With B2GP-PLYP-D3(BJ)//ωB97X-D3(BJ), we obtain for the unimolecular gas-phase decomposition of Ru(CO)$_2$(PH$_3$) to Ru(CO)$_2$ + PH$_3$ (remark: not checked against measurements) a BDE(0 K) of 1.58 eV. Calculations on the removal of one hydrogen atom from an isolated Ti(O)H molecule to leave TiO with CCSD(T)//ωB97X-D3(BJ) (remark: not checked against measurements; some of this molecule's thresholds have a large triples correction) yield a BDE(0 K) of 2.54 eV.